Compound & Functional & Remark & Result \\
\hline
scission of surface-bound Al(CH$_3$)I into surface-bound AlI and CH$_3$ on Mo(110) & harmonic transition-state theory on RPBE//rev-vdW-DF2 & no saddle, as the path falls straight to the products & log₁₀(k_−1/s⁻¹), reverse step, per site with θ = 1 for each reacting adsorbate, T = 300 °C 7.0 \\
the gas-phase dissociative electron attachment e⁻ + TaOF2 → TaF2 + O⁻ & CCSD(T)//ωB97X-D3(BJ) & not checked against measurements; a ground state's spin is unsure & thermochemical reaction threshold ΔE(0 K) 6.62 eV \\